{"formula": "AlN (aluminium nitride)", "case": "Mn_Al, charge -1, spin 5/2, about C3v symmetry, nucleus: N with 3 Al at 1.84 to 1.85 Å and 1 Mn at 2.06 Å, 2.06 Å from the atom with the most spin, mean of 3 alike", "xc": "r2SCAN on HSE06 geometries", "¹⁴N quadrupole coupling constant e²qQ/h [MHz]": 0.12, "Voronoi atomic spin population ρ [electrons]": 0.084}